DFT results

Calculations on LaIn2(011) (Imma) with r²SCAN+rVV10 yield a surface energy per unit area of 0.94 J m-2. Calculations on HfPdAg(110) (I4mm) with DFT-r2SCAN yield a surface energy per unit area of 1.60 J m-2. Calculations on Pd2Pt3Ga(21-30) (P6_3/mcm) with DFT-r2SCAN yield a surface energy per unit area of 1.68 J m-2. With r²SCAN+rVV10, we obtain for 2H-lead iodide(01-13) a surface energy per unit area of 0.18 J m-2. With DFT-PBE, we obtain for B2 LaAg(211) a surface energy per unit area of 0.82 J m-2. With DFT-r2SCAN, we obtain for ZnMo6S8(100) (P1) a surface energy per unit area of 0.44 J m-2. With DFT-r2SCAN, we obtain for thallium bismuth telluride(10-14) (R-3m) a surface energy per unit area of 0.21 J m-2. With DFT-PBE, we obtain for VMo(102) (P4/nmm) a surface energy per unit area of 2.71 J m-2.